First-principles data

With DFT (r2SCAN), we obtain for YRuBe<sub>2</sub>B<sub>2</sub> (space group No. 55) an average volume per atom of 11.2 Å3/atom.

Calculations on LaCuO<sub>3</sub> (space group No. 14) with r2SCAN+U yield a compression modulus of 92 GPa.

With DFT (r2SCAN), we obtain for ZnB3As3Se (space group R3m) a crystal density of 5.25 g/cc, a decomposition energy (negative if stable) of 365 meV per atom and an atomization energy per atom of 3.84 eV atom⁻¹.

Calculations on the (10-12) surface of Ti4GeN3 (space group P63/mmc) with r2SCAN+rVV10 yield a workfunction of 3.39 eV.